Calculated properties

PET-OMat-S (machine-learned potential) predicts that Ta3Sc2Zn (P4/mmm, No. 123) has a formation energy from the elements of 0.15 eV/atom.
B3LYP gives Rb2CaCl2I2 (I4/mmm, No. 139) (at 1.5 gigapascals) a computed band gap E_g of 5.72 eV.
r2SCAN meta-GGA gives Ga4NP2Sb (P3m1, No. 156) (uniaxial strain ε = -2% along [1-100]) a length of lattice vector a of 3.757 Å, a c-axis lattice parameter of 12.71 Å, a calculated density of 5.026 g cm⁻³, a mean nearest-neighbour distance of 2.229 Å, a min. N–1NN distance of 1.947 Å and a largest N–ligand distance in the first coordination shell of 1.947 Å.
MACE-MPA-0 (machine-learned potential) gives BaCa5HfO8 (Immm) a formation energy from the elements of -3.12 eV/atom.
HLE16 predicts that ordered Ga0.625Al0.375Te0.125Se0.875 (P3m1, No. 156) has a CBM effective mass of 0.27 mₑ.
HSE06 hybrid DFT predicts that Ta4Nb5 (P-3m1, No. 164) (remark: doubtful: it includes the strain energy of another functional's geometry) has a formation energy from the elements of 0.00 eV/atom.
DFT (PBEsol) predicts that ordered Cd0.2Zn0.8Te0.8S0.2 (I-4, No. 82) has a θ_D from elastic constants of 224.5 K.
r2SCAN meta-GGA gives ordered Mg0.5Cd0.5Se (Cm, No. 8) a volume of 27.5 Å^3/atom.
r2SCAN meta-GGA predicts that WRu3 (P63/mmc, No. 194) has a room-temperature resistivity of 28.5 uOhm cm.
OFR2 gives ScCu2 (P6/mmm, No. 191) (lattice parameters set to ScZn2 values) a computed band gap E_g of 0.00 eV.
r2SCAN meta-GGA predicts that Ag2ZnGeTe2Se2 (P1, No. 1) (remark: without LO-TO splitting) has a highest-frequency Γ mode without LO–TO splitting of 248 cm^-1.
r2SCAN meta-GGA predicts that Cd4SnSe5 (I4/mmm) (-2% uniaxial strain along [110]) has an average transverse strain of 0.573 %.
HSE06 hybrid DFT predicts that Ti2NiSi (P4/mmm, No. 123) (lattice parameters set to V2NiSi values) has a density of states within about 0.2 eV of the Fermi energy of 0.314 states/eV per atom, a spin polarization ratio near the Fermi energy of 27.73 % and a maximum site-projected spin moment of 0.828 μB.
r2SCAN meta-GGA gives Al3GaN3As (Cm, No. 8) a mean Ga–neighbor distance (2 nearest neighbors) of 1.983 Å and a mean Al–neighbor distance (2 nearest neighbors) of 1.961 Å.
DFT (PBEsol) predicts that V4Pd (I4/mmm, No. 139) has a volume of 13.3 Å^3/atom.
r2SCAN meta-GGA gives SnO2 (I-4, No. 82) a calculated density of 3.575 g cm⁻³, a mean nearest-neighbour distance of 1.939 Å, a length of lattice vector a of 9.848 Å, a c-axis lattice parameter of 5.774 Å and a mean distance between the tin site and the 4 closest atoms of 1.941 Å. In the lab, SnO2 (cassiterite, P42/mnm) shows a density of 6.99 g/cm³ (gem-quality mineral).